DFT results

crystal, space group, system, measured, method, remark, result
PdAu6Cu, P4/mmm, "neutral Cu interstitial, 32-atom cell, from the pure elements", -, r2SCAN+rVV10, -, ΔEf 2.27 eV
Rh6CoPt2, -, "(100) thin film, film thickness ~11 Å, plane indexed on the ordered lattice, Ru replacing the outermost Rh atoms", -, HSE06, -, computed VBM–CBM gap 0.00 eV
AlB2-type ScB2, P6/mmm, "Ga substituting for Sc, 25% Ga", -, HISS, -, N(E) within ~0.4 eV of EF 0.229 states/eV per atom
ZrVSi2O7, C2, "neutral oxygen vacancy defect (site 3 of 4), 33-atom supercell", -, PBEsol, -, computed largest energy gap near the Fermi level 0.495 eV; computed electronic gap between occupied and empty levels 0.495 eV
Ni3In7, Im-3m, "Pb substituting for In (4-fold site), 1 in 28", -, r2SCAN, -, substitution energy E_sub 0.43 eV
V3Mo2Ru, P4/mmm, "(110) surface, slab thickness = 6.4 Å", -, r2SCAN, -, electron work function 4.75 eV
Ti2Ni2Sn, P42/mnm, "neutral tin vacancy defect, 40-atom supercell", -, r2SCAN, -, mean outward displacement of first-shell atoms from the defect site -0.028 Å; maximum displacement of a host atom from its unrelaxed position 0.066 Å
La4ZnAl2, R-3m, "(10-11) surface, slab thickness = 13.4 Å", -, rev-vdW-DF2, doubtful: it includes the strain energy of another functional's geometry, surface formation energy 1.05 J/m^2
Ba4AgZn, P4/mmm, "substitutional magnesium on the zinc site, 1 out of 4", -, r2SCAN, -, N(E) within ~0.4 eV of EF 1.006 states/eV per atom
WMoCr, P3m1, -, -, HSEsol+SOC, -, N(E) within ~0.2 eV of EF 0.310 states/eV per atom
LaHCl2, R3m, "neutral Cu interstitial, 28-atom cell, from the pure elements", -, PET-OMat-S+D3(BJ) (machine-learned potential), -, ΔEf 2.24 eV
Ca3Zn2Ga, P4/mmm, "(110) surface, slab thickness = 7.6 Å", -, LDA, -, electron work function 2.54 eV
Ga2GeBi, I-42d, "(110) surface, slab thickness = 8.5 Å", -, r2SCAN+SOC, -, electron work function 4.13 eV
Nb5Se4, I4/m, "substitutional lead on the niobium site (7-fold site), 1 out of 15", -, r2SCAN+SOC, doubtful: it includes the strain energy of another functional's geometry, substitution energy E_sub 3.33 eV
Ba2CoAgN, P4/mmm, "neutral silver vacancy defect, 30-atom supercell", -, r2SCAN, -, N(E) within ~0.4 eV of EF 0.515 states/eV per atom
Hf2NiCu3Al2, P3m1, -, -, GAM, -, N(E) within ~0.2 eV of EF 0.469 states/eV per atom
YAgS2, C2/m, "(001) surface, 12.2 Å film", -, HISS+SOC, -, computed min. direct gap 2.296 eV
ScAgPtO4, Imma, "neutral oxygen vacancy defect (next to 1 Ag, 1 Pt and 2 Sc), pure-element reservoirs, 28-atom supercell", -, r2SCAN, -, ΔEf 2.67 eV
V5Pt4Ni, P4/mmm, "(101) surface, slab thickness = 10.5 Å", -, r2SCAN, -, computed VBM–CBM gap 0.00 eV
YSc2Pd4Zn, R-3m, "(11-20) surface, slab thickness = 9.1 Å", -, r2SCAN, -, electron work function 3.55 eV
ordered CdSe0.25S0.75, P-43m, -, -, LDA, -, birefringence (ne − no) 0.000
thortveitite-type lutetium pyrosilicate, -, "substitutional hafnium on the lutetium site, 1 out of 6", -, PBEsol, "doubtful: differences from other cells or methods may come from unequal k-meshes, smearings or other settings", maximum local spin moment 0.263 μ_B
Ag3In, Pmmn, -, -, HSE06, -, computed VBM–CBM gap 0.00 eV
Zr4NiPtGe2Si2, Cm, -, -, r2SCAN, -, mean atomic volume 17.0 A^3/atom
InAl5As5Sb, Cm, "neutral In interstitial, 36-atom cell, from the pure elements", -, r2SCAN+rVV10, -, ΔEf 3.23 eV
Hf4TiC5, I4/m, "(100) surface, 14.4 Å film", -, MACE-MPA-0 (machine-learned potential), -, surface formation energy 2.61 J/m^2
GST124, Pbam, -, GeSb2Te4 (phase not stated): formation enthalpy = -92 kJ/mol, MACE-MPA-0 (machine-learned potential), doubtful: it includes the strain energy of another functional's geometry, ΔEf -0.06 eV/atom
Hf3S5Te, P3m1, "substitutional chlorine on the sulfur site (site 3 of 5), 1 out of 20", -, rVV10, -, N(E) within ~0.4 eV of EF 0.291 states/eV per atom
Zr2V3Ir, R-3m, "substitutional manganese on the vanadium site, 1 out of 12", -, r2SCAN, -, substitution energy E_sub 0.44 eV
Cs2BiCl5, I4mm, "neutral chlorine self-interstitial, 32-atom supercell", -, HSE06, -, maximum displacement of a host atom from its unrelaxed position 0.205 Å
pyrite-type lead(IV) oxide, -, "substitutional niobium on the lead site, 1 out of 16", -, AM05, doubtful: it includes the strain energy of another functional's geometry, substitution energy E_sub -6.09 eV
WNi4, I4/m, -, -, vdW-DF3-opt1, -, N(E) within ~0.4 eV of EF 0.999 states/eV per atom